Compound, Symmetry, Case, Theory, Remark, Result
Ru(0001) covered by a quarter monolayer of hcp-hollow O in a (2×2) structure, -, "band of the bend of CH bonded to two C and Pt (mixed with the C-C stretch of CH bonded to two C and Pt; the 5th highest in wavenumber of 7 such; one mode per cell) at the reacting site after the step Pt(MeCp)Me3 → Pt(MeCp)Me2* + Me*, 1.0 nm² supercell", r2SCAN+rVV10, such values missed their lab check in r2SCAN+rVV10; the product may have lower forms, harmonic normal-mode frequency 932 cm-1
TaC, Fm-3m, Sn migration by the interstitial mechanism, PBEsol on r2SCAN geometries, not checked against measurements, "3D migration barrier 4.12 eV; formation energy of the highest transition state for Sn migration, referenced to bulk Sn 16.98 eV; ΔE (true interstitial − most stable form, on a host atom's site) 2.66 eV; migration barrier for purely interstitial diffusion, without occupying a host lattice site 1.46 eV"
"In-Ga-Zn oxide (amorphous, 1:4:1 metal atomic ratio)", -, "O atom (bonded to 1 In, 1 Ga and 2 Zn; to 1 In, 1 Ga and 1 Zn without the defect; 3.82 Å from the defect) at interstitial H (charge -1; as a hydroxyl; nearest metals Ga at 2.4 Å, In at 2.7 Å, Ga at 3.0 Å, Ga at 3.3 Å and Ga at 3.4 Å)", r2SCAN, "such values missed their lab check; a learned potential made the glass; metals trap two of the electrons, and in HSE06 such forms are almost never as stable as charge +1; includes a lasting rearrangement of the glass; the sign means little, as η is near 1", ¹⁷O C_Q -1.56 MHz; EFG asymmetry parameter η 0.94
InAl3P4, P-43m, "interstitial Mo, an ordered alloy", G0W0@r2SCAN + r2SCAN relaxation energies, a lower state may be missing; less sure for a partly filled d or f shell; the host's gap may be too narrow; not converged with the cell's size; not checked against measurements, (+/0) level relative to the valence band maximum 1.36 eV
a-GaZnO (Ga:Zn = 2:1), -, "O atom (bonded to 2 Ga and 1 Zn at 1.83 to 1.97 Å) (the lower in coupling of 2 such), melt-quench model no. 4, without defects", r2SCAN with semicore states, such values missed their lab check; a learned potential made the glass, ¹⁷O C_Q 4.69 MHz
Ag diffusion in the Σ9 symmetric tilt grain boundary of fcc Rh with (221) boundary plane and [1-10] tilt axis, -, -, r2SCAN, this method missed its lab check, "E_a along [1-10], with any defect formation energy included 2.18 eV; E_a along [11-4], with any defect formation energy included 2.47 eV; activation energy difference relative to bulk diffusion, along the easiest direction -1.28 eV; activation energy in the easiest direction minus the bulk value, plus the segregation energy -1.62 eV"
isolated platinum adatom on the (111) surface of aluminum subjected to 1.5% tensile biaxial strain, -, -, r2SCAN+rVV10, "not checked against measurements; the adatom is metastable, as it's lower once it enters or rearranges the surface", "adatom migration barrier for hopping in the most favorable direction 0.075 eV; E_exch, barrier for swapping with a top-layer atom 0.240 eV"
the reaction HfBr4* → HfBr3* + Br* on Si-terminated HfSi(210) (axes b < c < a), -, -, rev-vdW-DF2, this method missed its lab check, "intrinsic activation energy of the surface step, from the adsorbed reactant 0.38 eV; transition-state level on the energy profile, with the gas-phase reactant as zero -2.42 eV"
monoclinic HfO2, P21/c, "Sc on Hf's site next to Y on Hf's site, charge 0, atom: O with 1 O at 1.49 Å, 1 Sc at 2.11 Å and 1 Hf at 2.21 Å, 2.1 Å from the defect", r2SCAN, -, net Bader charge on O in the ground state -0.71 e; shift in the QTAIM atomic charge of O from its value in the defect-free crystal 0.58 e
monoclinic ZrO2, P21/c, "La on Zr's site next to Nb on Zr's site, charge +1, spin 1/2, about C1 symmetry, nucleus: Zr with 7 O at 2.03 to 2.51 Å, 2.51 Å from the atom with the most spin", HSE06, "a lower, rearranged state exists; the isotropic part is numerically unsure by about 3 MHz; the isotropic part lacks core polarization", isotropic ⁹¹Zr HFCC 14.0 MHz
bare TiC(100), -, "ordered monolayer of the phosphonic acid C4H11O3P (R-PO(OH)2 → RPO3H* + ½ H2, R = butyl), 4.29 molecules per nm², 2 per cell", rev-vdW-DF2, this kind of calculation missed its lab check; such tilts were far too large, mean tilt angle θ of the tails relative to the surface normal 40.5 deg
clean Si(001)-(2×1) surface, -, "band of the Si-Cl stretch of Cl bonded to Si (one mode per cell) at the reacting site after the step SiH3Cl(g) → SiH2Cl* + H* (at the two atoms of one dimer (bare Si and bare Ge)), 2.4 nm² supercell", r2SCAN+rVV10, not checked against measurements; the product may have lower forms, IR band intensity per simulation cell (electric field along the surface normal) 6.4 km/mol
gaseous NiCl2(tmeda)⁺, -, "quartet, cation of: dichloro(tetramethylethylenediamine)nickel", ωB97M-V//ωB97X-D3(BJ), a ground state's spin is unsure, E_el(doublet) − E_el(quartet) 0.12 eV
AlAs, -, "oxygen dopant on an arsenic site, charge -1, Cs symmetry, local vibrational mode: the 3rd highest of 8, mostly of atoms other than the defect's O, in a phonon gap", r2SCAN, "its lab check passed, but had no case like this", "mode frequency (harmonic) 295 cm-1; harmonic vibrational frequency (64-site supercell, single k-point) 294 cm-1; harmonic vibrational frequency with ¹⁸O substituted for ¹⁶O at the defect O atom 293 cm-1"
ordered Mg0.5Zn0.5Se, P-4m2, "chromium dopant on a zinc site, chemically ordered alloy", r2SCAN+rVV10 with HSE06 band edges, less sure for a partly filled d or f shell; the host's gap may be too narrow; this method missed its lab check, (+/0) level relative to the valence band maximum 1.08 eV; (+/0) level's depth below the conduction band minimum 1.86 eV; (0/-) level relative to the valence band maximum 2.34 eV; (0/-) level's depth below the conduction band minimum 0.60 eV
hydroxylated hexagonal La2O3(0001) surface with 10.0 OH/nm², -, "reaction OH* + aniline → NHPh* + H2O (surface group's replacement), surface cell area 1.20 nm²", r2SCAN+rVV10, the product isn't quite the equation's, "d_La-N (new bond, final state) 2.70 angstrom"